First-principles data

| Formula | Space group | Functional | Plasma frequency anisotropy ω_p,max/ω_p,mid |
|---|---|---|---|
| CsP2 | Cmcm, no. 63 | r2SCAN+rVV10 | 3.1 |
| Cl4NbO2W | P-1, no. 2 | r2SCAN+rVV10 | 4.0 |
| C3I9Y8 | C2/m, no. 12 | derived from a sum over the Fermi surface (r2SCAN on LDA's structure, without spin-orbit coupling) | 5.4 |
| AgZrTe5 | Cmcm | r2SCAN+rVV10 | 1.8 |